{"compound": "amorphous Al2O3 with 7.2 OH/nm²", "system": "reaction O-H* + MoF6 → O-MoF5* + HF at a full inhibitor layer of butylphosphonic acid (bound by BuPO3H2 + OH* → PC4H10O3* + H2O; 5.4 per nm²), less one molecule per cell,, 1.11 nm² supercell", "method": "r2SCAN+rVV10", "remark": "not checked against measurements; one patch of a glass that a learned potential made; the reference layer relaxed to a lower form; the slab has a lower form", "apparent activation energy relative to the separated reactants [eV]": -0.02, "activation barrier from the adsorbed state [eV]": 0.95, "transition-state destabilization by the inhibitor (positive if raised), inhibited minus uninhibited surface at their respective best sites [eV]": 1.23, "adsorbed-product state energy with respect to the isolated reactants [eV]": -0.90, "reaction energy between isolated reactants and isolated products [eV]": -0.49}
{"compound": "bare TiN(100)", "system": "reaction Ru(EtCp)(dmpd) → Ru(dmpd)* + EtCp* (Ru(EtCp)(dmpd) = (2,4-dimethylpentadienyl)(ethylcyclopentadienyl)ruthenium) at a full inhibitor layer of butylphosphonic acid (bound by BuPO3H2 → PC4H10O3* + ½ H2; 5.6 per nm²), less one molecule per cell,, 1.78 nm² cell", "method": "rev-vdW-DF2//r2SCAN+rVV10", "remark": "not checked against measurements; a surface atom is drawn up, over an unknown barrier; its electronic state is in doubt; the top may be a constrained point on the way into the layer", "apparent activation energy relative to the separated reactants [eV]": 8.07, "transition-state destabilization by the inhibitor (positive if raised), inhibited minus uninhibited surface at their respective best sites [eV]": 7.45}